First-principles data

With PET-OMAD-S (machine-learned potential), we obtain for Cs2MgGeTe4 in I-42m (remark: without LO-TO splitting) a top optical phonon of 263 cm⁻¹.